titanium mononitride in No. 225, interstitial oxygen atom, p(H2O) = p(H2) = 1 bar, assuming no compound formation / PBEsol on rescaled r²SCAN geometries (remark: not checked against measurements) / log₁₀ ceq (dissolved O atoms per host atom, T = 100 °C): -66.1 / log₁₀ ceq (dissolved O atoms per host atom, T = 400 °C): -37.8 / log₁₀ ceq (dissolved O atoms per host atom, T = 800 °C): -24.5
diamond cubic Si in Fd-3m, Nb on Si's site, charge 0, spin 1/2, about D2d symmetry, nucleus: Nb with 4 Si at 2.51 to 2.52 Å, part of the defect and with the most spin / DFT-HSE06 (remark: transition-metal guests' couplings missed their lab check; much of the isotropic part may be the PAW potential's error; the PAW potential put a test molecule's isotropic part far off; the orbital term is left out, and may be large) / smallest-magnitude ⁹³Nb A-tensor eigenvalue: 32.0 MHz / ⁹³Nb principal hyperfine coupling constant of intermediate magnitude: 32.0 MHz / ⁹³Nb HFC principal value (largest in magnitude): -159 MHz / core-polarization contribution to the ⁹³Nb isotropic hyperfine coupling constant: -33.2 MHz
α-Al2O3 in R-3c, Sb on Al's site, charge -2, Sb relaxed off the site, no free-carrier scattering, averaged over directions / PBEsol (partly with r²SCAN force constants) + T-matrix and Boltzmann transport (remark: the same calculation in r2SCAN missed its lab check on dopants that give free carriers; the defect's scattering is probably a little low; may not be converged in the phonon mesh; the change in the bonds probably reaches beyond the atoms calculated) / number density of defects degrading the 300 K lattice thermal conductivity by 10%: 1.2e+19 per cm³ / number density of defects degrading the 300 K lattice thermal conductivity by 50%: 1.9e+20 per cm³
single Sb atom on freestanding pristine monolayer 1T-PtSe2, where the atom settles on the sheet / r²SCAN+rVV10 (remark: this method missed its lab check) / distance from the sheet's mid-plane: 2.44 Å
bare Mo(110), reaction MoCl5 → MoCl4* + Cl* at a full inhibitor layer of butanoic acid (bound by nPrCOOH → C4H7O* + O* + ½ H2; 3.9 per nm²), 1.54 nm² cell, gas at 10 Pa / transition-state theory on r²SCAN+rVV10 (remark: not checked against measurements; from a constrained structure, not a true saddle; other bonds change too; the adsorbed precursor is ionized, so this holds only at about one per cell; the inhibitors move aside, over an unknown barrier; the product can fall back, so it assumes a further step that takes 1 s; the top may be a constrained point on the way into the layer; with estimated vibrations) / log10 of the site-normalised net rate (s⁻¹) at 250 °C, parallel reactions not considered: 3.1 / log10 of the site-normalised net rate (s⁻¹) at 400 °C, parallel reactions not considered: -0.8 / log10 of the site-normalised net rate (s⁻¹) at 550 °C, parallel reactions not considered: -3.2
hydroxylated β-Ga2O3(010) (5.8 terminal + 5.8 bridging OH per nm²) with adsorbed BCl3, intact molecule, surface coverage 0.73 nm^-2 / HSE06-D3//r²SCAN+rVV10 (remark: not checked against measurements; a bond of the surface opens) / adsorption energy E_ads (negative = exothermic): -1.71 eV
the aqueous cleavage of the Si-O bond of Si(OH)3-OSiH3 (a cluster model of SiO2) by F⁻, 1 further explicit water, etchant at 1 mol/L, associative path / DLPNO-CCSD(T)/CBS//B3LYP-D4 plus ωB97M-V/SMD solvation (remark: this method missed its lab check; the change with temperature is unreliable; with so few waters the separated reactants lie too high, so the etchant seems too reactive) / log₁₀(k_TST/s⁻¹) per bond (80 °C, [etchant] = 1 M): 6.9
an O vacancy holding one H in amorphous In-Sn-Zn oxide (In:Sn:Zn = 3:1:2) / HSE06 (relaxed in HSE06) (remark: a learned potential made the glass; not checked against measurements; the RPA puts such levels lower in energy; some of its traps are shallow in r2SCAN, and may ionise in a larger cell) / SD of the (+1/-1) CTL over sites: 0.36 eV / site-to-site variation (standard deviation) of the +1/-1 level, after any energetically favourable hop at each charge: 0.33 eV
the aqueous cleavage of the Si-N bond of Si(NH2)F2-NHSiH3 (a cluster model of silicon nitride) by F⁻, 3 further explicit waters, etchant at 1 mol/L, associative path / ωB97M-V/SMD//B3LYP-D4 (remark: this method missed its lab check) / relative electronic energy of the pre-reactive complex (separated reactants set to zero): -37.6 kJ mol⁻¹ / electronic energy of the first transition state (Si-O bond formation) relative to the separated reactants: -23.7 kJ mol⁻¹ / electronic energy of the first intermediate (adduct) relative to the separated reactants: -45.1 kJ mol⁻¹ / Eel(TS2, 2 H transfers) − Eel(separated reactants): -18.8 kJ mol⁻¹ / electronic energy of the second intermediate (adduct) relative to the isolated reactants: -54.4 kJ mol⁻¹ / electronic energy of the third transition state (2 hydrogen transfers) with respect to the isolated reactants: -47.3 kJ mol⁻¹
gas-phase dissociative ionization e⁻ + Si(NH2)(OMe) → Si(NH2)⁺ + OCH3 + 2 e⁻ / CCSD(T)//ωB97X-D3(BJ) (remark: not checked against measurements) / Eth (thermochemical, 0 K): 11.47 eV
am-InGaZnO4, O atom (bonded to 1 In and 2 Ga at 1.85 to 2.16 Å), non-defective cell, melt-quench realization 1 / HSE06 on r²SCAN geometries (remark: such values missed their lab check; a learned potential made the glass) / ¹⁷O quadrupole coupling constant (C_Q): 5.35 MHz
Rh in Fm-3m, A step (close-packed, with a square microfacet) on the (111) surface, unreconstructed, one layer high, from the vicinal (335) surface with terraces 8.5 Å wide, for the Rh atom with 7 neighbours within 3.20 Å / DFT-PBEsol / outward relaxation perpendicular to the vicinal surface relative to the bulk-terminated position: -0.13 Å / mean bond strain with respect to the bulk crystal: -1.9 % / centre of the occupied d band (εd − EF): -2.31 eV
bare Cu(111), bis(ethylcyclopentadienyl)ruthenium adsorbed on a full inhibitor layer of benzenethiol (bound by PhSH → C6H5S* + ½ H2; 5.4 per nm²), 1.48 nm² cell / r²SCAN+rVV10 (remark: not checked against measurements) / molecular adsorption energy (negative if bound): -0.61 eV
amorphous TiO2 with 4.1×10¹⁴ OH/cm², reaction O-H* + Ru(tmm)(CO)3 → O-Ru(CO)3(tmm·H)* (Ru(tmm)(CO)3 = tricarbonyl(trimethylenemethane)ruthenium) at a full inhibitor layer of trimethoxy(propyl)silane (bound by Si(nPr)(OMe)3 + H* → SiC5H13O2* + CH4O; 2.0 per nm²), 1.46 nm² supercell / r²SCAN+rVV10 (remark: not checked against measurements; one patch of a glass that a learned potential made) / ΔETS (vs. separated reactants): 1.47 eV / activation barrier relative to the adsorbed state: 2.13 eV / change in transition-state energy due to the inhibitor (inhibited − uninhibited, most favorable site on each): 1.19 eV / reaction energy from the separated reactants to the adsorbed products: -0.02 eV
amorphous In-Ga-Zn oxide (In:Ga:Zn = 1:3:6), O atom (bonded to 1 In, 1 Ga and 1 Zn; 3.36 Å from the defect) at an O vacancy (charge +2; the missing O was bonded to 2 In, 1 Ga and 1 Zn; nearest metals In at 2.0 Å, Zn at 2.2 Å, Ga at 2.3 Å, In at 2.7 Å and Zn at 3.3 Å) / LAK on r²SCAN geometries (remark: such values missed their lab check; a learned potential made the glass; includes a lasting rearrangement of the glass) / ¹⁷O quadrupole coupling constant (C_Q): 4.02 MHz
nickel monoaluminide in No. 221, substrate-free layer, 1.07 nm thick, parallel to the (111) plane, 13-layer slab, Al-terminated on both sides / PBEsol on rescaled r²SCAN geometries (remark: not checked against measurements) / energy ΔE above the bulk crystal at T = 0 K with Al metal as the reservoir for atoms in excess of stoichiometry: 0.223 eV/atom / nominal-area surface energy γ (0 K, excess atoms at the chemical potential of bulk Al metal): 1.63 J m⁻²
SiC in P63mc, Ti on Si's site at the C core of the basal 30° Shockley partial, 4H polytype, Burgers vector 1/3⟨1-100⟩, line along ⟨11-20⟩, glide plane (0001), core structure: glide set, with its core atoms paired along the line, one defect per 12.3 Å of line / DFT-r2SCAN (remark: this method missed its lab check in Si) / binding energy to the dislocation (positive = attractive) at a Fermi level 0.44 eV above the VBM: 0.64 eV / binding energy to the dislocation (positive = attractive) at a Fermi level 1.85 eV above the VBM: 0.66 eV
W in place of one Si atom 0.6 Å below the Ni-terminated δ-Ni2Si(100) surface, axes b < a < c / r²SCAN+rVV10 on rescaled rev-vdW-DF2 geometries (remark: the same calculation in rev-vdW-DF2 missed its lab check on pure metals; reference state: metastable, as a structure with a displaced host atom lies lower) / segregation energy E_seg with respect to the same type of site at a depth of 3.5 Å (negative if this site is favoured): -0.09 eV
molybdenum disilicide in No. 139, interstitial copper diffusion / DFT-r2SCAN (remark: not checked against measurements) / activation energy for migration within the (001) plane: 3.39 eV / upper bound on the migration barrier for three-dimensional diffusion: 3.86 eV
gaseous PtO⁺, cation of: platinum monoxide / ωB97M-V//ωB97X-D3(BJ) / lowest-energy spin multiplicity: 4
gas-phase reaction Mg(MeCp)2 → Mg(MeCp) + MeCp / a collision-limit estimate on PBE0-D3(BJ) (remark: not checked against measurements) / common logarithm of an upper bound on the high-pressure-limit rate constant in s⁻¹ at 200 °C: -14.8 / common logarithm of an upper bound on the high-pressure-limit rate constant in s⁻¹ at 300 °C: -8.7 / common logarithm of an upper bound on the high-pressure-limit rate constant in s⁻¹ at 400 °C: -4.4
α-cristobalite SiO2(101) with 4.9 single silanols per nm², F atom (in CF2O; bonded to C; one of 2 alike) of reacted COF2 (turned into CHF2O2 (with OH from the slab, on Si)), coverage 0.61 per nm² / PBEsol ΔSCF on r²SCAN+rVV10 geometries (remark: its lab check passed, but had no case like this; other products may be lower) / F 1s binding energy (referenced to the vacuum level of the adsorbate-free surface, calibrated to one measured line): 692.91 eV
gas-phase dissociation SnMe(OH)2 → Sn(OH)2 + CH3 / CCSD(T)//ωB97X-D3(BJ) (remark: not checked against measurements) / bond strength (BDE, 0 K): 0.74 eV
dissociative ionization of gaseous SnHCl into SnCl + H⁺ + 2 e⁻ by electron impact / PBE0-D3(BJ)//ωB97X-D3(BJ) (remark: not checked against measurements) / Eth (thermochemical, 0 K): 16.06 eV